Computed values

* TiAl (0001) in R-3m, rhombohedral, 9.1 Å thick: GGA-PBEsol DOS within ~0.2 eV of EF 0.499 states/eV per atom
* PdNiSn2 (10-10) in P-3m1, trigonal, 10.4 Å thick: r²SCAN (remark: doubtful) DOS within ~0.2 eV of EF 0.473 states/eV per atom
* BaMgAu2Ga (100) in I-4m2, tetragonal, 8.9 Å thick: vdW-DF-C09 (remark: doubtful) DOS within ~0.2 eV of EF 0.460 states/eV per atom
* Ni3AgAl4 (110) in P4/mmm, tetragonal, 6.1 Å thick: DFT-LDA (remark: doubtful) DOS within ~0.2 eV of EF 0.438 states/eV per atom
* Co3Pd2Ni3 in R3m, (11-20) surface, 3.8 Å film: GGA-PBEsol DOS within ~0.2 eV of EF 1.419 states/eV per atom, maximum spin magnetic moment on a single atom 1.979 μ_B
* Fe3N2 (100) in Pnma, orthorhombic, 11.4 Å thick: GGA-PBEsol (remark: doubtful) DOS within ~0.2 eV of EF 0.892 states/eV per atom, DOS spin polarization near EF -16.67 %, maximum spin magnetic moment on a single atom 1.843 μ_B
* TaWMo3S10 in Cm, sheet, 1 layer: HSE12s DOS within ~0.2 eV of EF 0.170 states/eV per atom
* ZrCu3 in P6_3/mmc, hexagonal: r2SCAN+SOC DOS within ~0.2 eV of EF 0.693 states/eV per atom
* Y4AgAl3, (110) slab, ca. 10 Å thick: HSE DOS within ~0.2 eV of EF 0.462 states/eV per atom
* MoVTe4 in Cm, monoclinic, ultrathin sheet, thickness 1 layer: DFT-LDA (remark: doubtful) DOS within ~0.2 eV of EF 0.468 states/eV per atom
* ZrOsAs (10-10) in P-62m, hexagonal, 17.0 Å thick: rev-vdW-DF2 DOS within ~0.2 eV of EF 0.537 states/eV per atom
* Fe2Ni7 (0001) in P-31m, trigonal, 18.1 Å thick: optB88-vdW DOS within ~0.2 eV of EF 1.042 states/eV per atom, DOS spin polarization near EF -69.32 %, maximum spin magnetic moment on a single atom 2.621 μ_B